DFT results

Task: estimate the hybrid DFT (HSE06) result for the Mg_Ga defect in InGa7N8 (Cm) (at (0.09, 0, 0.67), Wyckoff 2a) (remark: further charges may be stable).
Answer: transition level ε(0/-1) measured from the VBM 0.12 eV and transition level ε(0/-1) measured down from the CBM 2.57 eV